Calculated properties

According to RPBE at r2SCAN's lattice, Hf on Ge's site next to interstitial H in alpha-quartz GeO2 (P3121) (charge +1, C1 symmetry, local vibrational mode: the 2nd highest of 3, a bend or wag of H across its bond to O) has a harmonic vibrational frequency of 1254 cm^-1. At the RPBE at r2SCAN's lattice level, the C_{O}–Si_{Hf} complex in o-HfO₂ (Pca2₁) (charge +4, at a 4-fold site of O, C1 symmetry, local vibrational mode: the 3rd highest of 5) (remark: its lab check passed, but had no case like this) shows a harmonic vibrational frequency of 888 cm^-1. According to rev-vdW-DF2, the band of the Si-O stretch of OH bonded to Hf and Si (one mode per cell) at the reacting site before the step O-H* + O-HfBr3* → (O)2HfBr2* + HBr (earlier: HfBr4 binds at O-H and loses Br as HBr) on amorphous SiO2 with 4.1 OH per nm² (1.5 nm² cell) (remark: such values missed their lab check in r2SCAN+rVV10; one small patch, and a learned potential made the glass) has a harmonic frequency of 818 cm^-1. At the r2SCAN+rVV10 level, the band of the C-H stretch of CH3 bonded to C (the lower in wavenumber of 2 such; one mode per cell) at the reacting site before the step Et* → CH2=CH2* + H* (earlier: Et is adsorbed alone) on pristine Mo(110) (lateral cell size 1.1 nm²) (remark: such values missed their lab check in r2SCAN+rVV10) shows a harmonic frequency of 2346 cm^-1, a Morse-estimated fundamental ν_01 of 2214 cm^-1 and a harmonic wavenumber with deuterium substituted for hydrogen of 1713 cm^-1. According to r²SCAN, the Al_{Ge} defect in Ge (at the measured lattice, charge -1, Td symmetry, local vibrational mode: the only one, 3-fold degenerate) has a harmonic vibrational frequency of 378 cm^-1 and a harmonic vibrational frequency (64-site supercell, single k-point) of 384 cm^-1. According to r2SCAN+rVV10, the band of the Si-H stretch of SiH bonded to three Si (one mode per cell) at the reacting site after the step AsH3(g) → AsH2* + H* (at an adatom and the nearest rest atom (bare Si and bare Si)) on clean Si(111)-2×2 with adatoms (1.5 nm² cell) (remark: the product may have lower forms) has a harmonic frequency of 2151 cm^-1, a Morse-estimated fundamental ν_01 of 2071 cm^-1 and a harmonic wavenumber with deuterium substituted for hydrogen of 1547 cm^-1. At the RPBE at r2SCAN's lattice level, N on Ga's site in wurtzite GaN (P63mc) (charge +3, Cs symmetry, local vibrational mode: the 3rd highest of 6) shows a harmonic vibrational frequency of 858 cm^-1. At the rev-vdW-DF2 level, the band of the symmetric C-H stretch of CH2 bonded to two C (one mode per cell) at the reacting site after the step O-H* + Ru(EtCp)2 → O-Ru(EtCp)* + EtCpH on hydroxyl-covered (0001) face of alpha-Al₂O₃ with 15.3 bridged OH groups/nm² (lateral cell size 1.4 nm²) (remark: such values missed their lab check in r2SCAN+rVV10; the product may have lower forms) shows a harmonic frequency of 2897 cm^-1. At the rev-vdW-DF2 level, the band of the Si-N stretch of NH2 bonded to Si (one mode per cell) at the reacting site before the step N-Hf(NH2)(NMe2)2* + NH3 → N-Hf(NH2)2(NMe2)* + HNMe2 (earlier: Hf(NMe2)4 binds at N-H and loses NMe2 as HNMe2, then NH3 replaces the grafted group's NMe2 with NH2, releasing HNMe2) on β-Si₃N₄(0001) with NH₂ and NH coverages of 6.0 and 6.0 nm⁻² (lateral cell size 1.5 nm²) (remark: such values missed their lab check in r2SCAN+rVV10) shows a harmonic frequency of 842 cm^-1. According to r2SCAN+rVV10, the band of the Mo-Cl stretch of Cl bonded to Mo (one mode per cell) at the reacting site after the step MoO2Cl2 → MoO2Cl* + Cl* on bare InAs(110) (1.6 nm² cell) (remark: the product may have lower forms) has a harmonic frequency of 446 cm^-1. At the rev-vdW-DF2 level, the band of the rock of CH3 bonded to N (the 2nd highest in wavenumber of 3 such; one mode per cell) at the reacting site after the step SiMe3(NMe2) → SiMe3* + NMe2* on O/W(110) (2×1), 0.5 ML in threefold hollow sites (lateral cell size 1.1 nm²) (remark: such values missed their lab check in r2SCAN+rVV10; the product may have lower forms) shows a harmonic frequency of 1114 cm^-1. At the r2SCAN+rVV10 level, the band of the O-H stretch of OH bonded to three Y (2 modes per cell) at the reacting site before the step O-H* + MoO2Cl2 → O-MoO2Cl* + HCl on hydroxylated bixbyite Y2O3(111), with 3.1 bridging OH per nm² (1.9 nm² cell) (remark: such values missed their lab check in r2SCAN+rVV10) shows an intensity-weighted harmonic frequency ΣI_iω_i/ΣI_i of 3810 cm^-1, a Morse-estimated fundamental ν_01 of 3623 cm^-1 and a harmonic wavenumber with deuterium substituted for hydrogen of 2773 cm^-1. According to rev-vdW-DF2, the band of the antisymmetric Ir-O stretch of O bonded to three Ir (2 modes per cell) at the reacting site after the step MoO2Cl2 → MoOCl2* + O* on pristine Ir(111) (lateral cell size 1.0 nm²) (remark: such values missed their lab check in r2SCAN+rVV10; the product may have lower forms) has an intensity-weighted harmonic frequency ΣI_iω_i/ΣI_i of 350 cm^-1. At the r2SCAN+rVV10 level, the band of the Ti-N stretch of N bonded to two C and Ti (one mode per cell) at the reacting site after the step Ti(NMe2)4 → Ti(NMe2)3* + NMe2* on bare Ru(0001) (1.0 nm² cell) (remark: such values missed their lab check in r2SCAN+rVV10; the product may have lower forms) shows a harmonic frequency of 561 cm^-1 and a harmonic wavenumber with deuterium substituted for hydrogen of 510 cm^-1. At the r2SCAN+rVV10 level, the band of the symmetric C-H stretch of CH3 bonded to Si (3 modes per cell) at the reacting site after the step SiMe3(NMe2) → SiMe3* + NMe2* on bare β-Ga2O3(010) (1.4 nm² cell) (remark: such values missed their lab check in r2SCAN+rVV10; the product may have lower forms) shows an intensity-weighted harmonic frequency ΣI_iω_i/ΣI_i of 2969 cm^-1, a Morse-estimated fundamental ν_01 of 2839 cm^-1 and a harmonic wavenumber with deuterium substituted for hydrogen of 2140 cm^-1. At the PBEsol at r2SCAN's lattice level, the Al_{Si}–C_{Si} complex in beta-SiC (3C polytype, charge -1, Cs symmetry, local vibrational mode: the highest of 4, mostly of atoms other than the defect's C, in a phonon gap) (remark: its lab check passed, but had no case like this) shows a harmonic vibrational frequency of 701 cm^-1.